Calculated properties

Cu5Si (Amm2)
functional: GGA-PBEsol
V/N: 12 Å^3/atom

In3 Mn1 Ru2 (P4/mmm), with the lattice vectors of MnCo2In3
functional: GGA-PBEsol
calculated band gap: 0.0 eV

ordered Mg2PdGa0.5Al0.5 (P-6)
functional: DFT-LDA
remark: doubtful: it includes the strain energy of another functional's geometry
energy relative to the P-6m2 ordering: -1.620 meV atom⁻¹

Br3 F1 (Cmc2_1), at p = 2 GPa
functional: rev-vdW-DF2
hole eff. mass (directional harmonic avg.): 1.597 m_e

ludlamite H8Fe3P2O12
functional: PBEsol+SOC
net magnetic moment μ: 0.5 Bohr magnetons per atom

Al1 Pd6 Ta1 (P4/mmm), uniaxial strain ∥ [001]: +1%
functional: r²SCAN
lattice constant a: 3.897 Å
unit-cell parameter c: 7.875 Å
density: 11.75 g cm⁻³
average nearest-neighbor distance ⟨dNN⟩: 2.756 Å
shortest Ta–X distance (X in the first shell): 2.756 Å
maximum distance from Ta to its first-shell neighbors: 2.758 Å

Co4 Cr1 Hf5 (P4/mmm)
functional: r²SCAN
net magnetic moment μ: 0.5 Bohr magnetons per atom

VCu3 (Pmmn)
functional: DFT-LDA
density of states N(E) averaged over approximately EF ± 0.2 eV: 0.519 states/eV per atom
ΔE relative to Fm-3m: -10.64 meV atom⁻¹

KYNb2O6 (I-42m)
functional: vdW-DF-C09
V/N: 12 Å^3/atom

Al2 Ba1 O6 Zr1 (P4/mmm)
functional: SevenNet-0 (machine-learned potential)
minimum optical phonon frequency ω_min at the Γ point (imaginary modes negative): -244.1 cm⁻¹

Cd1 Pt5 (Cmmm)
functional: GGA-PBEsol
density of states N(E) averaged over approximately EF ± 0.2 eV: 0.950 states/eV per atom

Pb3Se2Te (P31m)
functional: r²SCAN
density: 6.457 g cm⁻³
average nearest-neighbor distance ⟨dNN⟩: 2.990 Å
lattice constant a: 9.148 Å
unit-cell parameter c: 6.439 Å
mean distance d_avg of the 4 nearest atoms from the Pb site: 3.045 Å

Ag2 Pt1 Sr1 (Cmcm)
functional: PET-OMat-S (machine-learned potential)
Hill shear modulus: 21.27 GPa
Hill-averaged Young's modulus: 56.77 GPa
ν_VRH: 0.335
polycrystalline longitudinal sound velocity: 3.071 km/s
transverse sound velocity vt of the polycrystalline aggregate: 1.530 km/s
Debye characteristic temperature from elastic data: 180.3 K

Ag1 Bi2 Ca1 (P4/nmm)
functional: HSE
density of states N(E) averaged over approximately EF ± 0.2 eV: 0.433 states/eV per atom

Ag2 C2 Mg1 O6 (P-3)
functional: r2SCAN+rVV10
calculated band gap: 2.1 eV

Al1 Mg1 Sc1 Te4 (I-4), uniaxial strain ∥ [110]: +0.5%
functional: GGA-PBEsol
elastic strain energy: 0.078 meV atom⁻¹
stress along the uniaxial loading direction (positive for tension): 0.157 GPa

C1 Si2 Sn9 (P3m1)
functional: LAK
density of states N(E) averaged over approximately EF ± 0.4 eV: 0.162 states/eV per atom

Mg1 S4 Ta2 (Imm2), at p = 16 GPa
functional: rVV10
remark: doubtful: the gap is so narrow that the bands may be crossed or inverted
calculated band gap: 0.1 eV

Sr2Nb2O7 (C2/m)
functional: MS2
hole eff. mass (directional harmonic avg.): 2.008 m_e

C10H5ClO3 (P-1), at p = 2 GPa
functional: optB88-vdW
calculated smallest direct gap: 2.311 eV

Sn4SiGe3 (R3m), +0.75% uniaxial strain along [0001]
functional: MACE-MPA-0 (machine-learned potential)
V/N: 29 Å^3/atom

Co1 Nb1 Rh2 (P4/mmm)
functional: DFT-LDA
enthalpy of formation: -0.4 eV/atom

Sn4AtI7 (Cm), on the lattice of Pb4AtI7
functional: HSE
calculated band gap: 2.3 eV

ordered PbHf0.5Ti0.5O3 (P4/mmm)
functional: rSCAN
remark: doubtful: it includes the strain energy of another functional's geometry
enthalpy of formation: -2.7 eV/atom

CH6BF4N3 (R3m), at 4 GPa
functional: HSE06+BSE
lowest direct exciton binding energy: 1.801 eV
lowest dipole-allowed exciton energy: 5.621 eV
n(589 nm) with excitonic effects: 1.605

Cu2 Ga1 O4 Sc1 (P-3m1), with the lattice vectors of Cu2GaAlO4
functional: DFT-LDA
calculated band gap: 1.5 eV

P1 Si1 Zr3 (Cmcm)
functional: HSEsol
calculated band gap: 0.0 eV

D022 VPt3, -1.5% equibiaxial strain in (100)
functional: MEAM (force field)
elastic strain energy: 7.593 meV atom⁻¹
average in-plane stress (tensile positive): -5.774 GPa

Sn3Ge3C2 (R3m)
functional: r²SCAN
density of states N(E) averaged over approximately EF ± 0.2 eV: 0.301 states/eV per atom

bismuth monosulfide (BiS) (P-3m1), [1-100], [0001] shear strain component = +1.2%
functional: DFT-LDA
elastic strain energy: 0.396 meV atom⁻¹
shear component of the stress tensor: 0.410 GPa

Hg1 Ir1 Li2 (I4/mmm)
functional: PET-OMat-S (machine-learned potential)
Hill shear modulus: 36.28 GPa
Hill-averaged Young's modulus: 95.46 GPa
elastic constant C11: 143.8 GPa
elastic constant C12: 118.8 GPa
elastic constant C13: 60.62 GPa
elastic constant C33: 83.46 GPa

Cd1 Mg2 Ti1 (P4/mmm)
functional: MACE-MPA-0 (machine-learned potential)
minimum optical phonon frequency ω_min at the Γ point (imaginary modes negative): 130.0 cm⁻¹